First-principles data

Task: estimate the DFT (r2SCAN) result for Sc16Ge11Se (P-4).
Answer: incompressibility 86 GPa

Task: estimate the DFT (r2SCAN) result for RbNi2B2 (rubidium nickel boride) (Cmcm, orthorhombic).
Answer: incompressibility 74 GPa

Task: estimate the DFT (r2SCAN) result for NaLiBe3O4 (sodium lithium beryllium oxide) (P-1, triclinic).
Answer: incompressibility 146 GPa

Q: What does r2SCAN+rVV10 give for La8SiTe4S3 (R-3m, rhombohedral)?
A: The incompressibility is 67 GPa.

Q: What does r2SCAN+rVV10 give for KSr2Ta4Ru8Sn4 (P4/mmm)?
A: The incompressibility is 55 GPa.

Q: What does r2SCAN+rVV10 give for Cd3TeSe2 (I-4m2, tetragonal)?
A: The incompressibility is 50 GPa.

Experimentally, AlO(OH) (phase not stated) has a bulk modulus of 134 GPa.
Q: What does DFT (r2SCAN) give for AlO(OH) (Pnma)?
A: The incompressibility is 135 GPa.

Q: What does DFT (r2SCAN) give for Zn3Ge2Se4S3 (C2221)?
A: The incompressibility is 42 GPa.

Task: estimate the r2SCAN+rVV10 result for HfGa7Sb8 (hafnium gallium antimonide) (F-43m, cubic).
Answer: incompressibility 52 GPa

Q: What does DFT (r2SCAN) give for LiSn2Te3 (lithium tin telluride) (P4/mmm, tetragonal)?
A: The incompressibility is 40 GPa.

Task: estimate the DFT (r2SCAN) result for AlInCd4Mg12Tl2Se18 (P1, triclinic).
Answer: incompressibility 46 GPa

Q: What does DFT-PBEsol give for intermetallic MgPt3 (Pm-3m, cubic)?
A: The incompressibility is 212 GPa.

Q: What does r2SCAN+U give for CaFe2WSbP6O24 (P1, triclinic)?
A: The incompressibility is 67 GPa.

Task: estimate the DFT (r2SCAN) result for Ca2HfZrN4 (P2/m).
Answer: incompressibility 178 GPa

Task: estimate the r2SCAN+rVV10 result for Ca8LaPt6 (R-3).
Answer: incompressibility 61 GPa

Q: What does DFT (r2SCAN) give for ScNiAs (scandium nickel arsenide) (P6_3/mmc, hexagonal)?
A: The incompressibility is 126 GPa.